Simulation summary

crystal & symmetry & case & method & computed electronic band gap [eV] \\
\hline
CsCl-type LaIn & - & - & AM05 & 0.00 \\
NiFe & #221 & - & HISS & 0.00 \\
BaYLiS3 & #11 & - & GGA-PBEsol & 1.58 \\
ZrTi4Ir & #12 & under biaxial strain of +2.25% in the (001) plane, other dimensions fixed & GGA-PBEsol & 0.00 \\
B5NAs2Sb2 & R3m & - & HSE & 0.00 \\
Mg2SnHgSe4 & C2/m & - & LDA (VWN) & 0.00 \\
Sc2InGaO6 & #146 & - & HSE & 4.88 \\
W2AlInS8 & #12 & C2/m ordered phase, 0% dissimilar pairs & HSE & 0.67 \\
CuIn4Sb4S & R3m & on the lattice of CdIn4Sb4S & GGA-PBEsol & 0.00 \\
WHfS2Se2 & #156 & - & rev-vdW-DF2 & 0.00 \\
carbon dioxide & #62 & - & DD-RSH-CAM & 12.48 \\
Zn5Ir6Al & #71 & - & GGA-PBEsol & 0.00 \\
BaSc2Te4O12 & P-1 & -2.4% uniaxial strain along [100] & HSE & 4.74 \\
SnPbGe4Si10 & Amm2 & - & GW (G0W0 from r2SCAN) & 0.88 \\
AuAgC4P4 & #13 & - & DD-r2SCANH & 1.92 \\
CoRh & Pnma & - & OFR2 & 0.00 \\